{"compound": "zinc-blende AsGa", "space_group": "F-43m, No. 216", "system": "pair made of an arsenic-site vacancy and beryllium at the gallium position (VAs–BeGa), in its lowest form at each charge", "method": "DD-r²SCAN", "transition level above valence band (+2/0) [eV]": 0.26, "pressure coefficient of the transition level's height above the valence band (+2/0) [meV/GPa]": -90, "pressure coefficient of the transition level's depth below the conduction band (+2/0) [meV/GPa]": 204}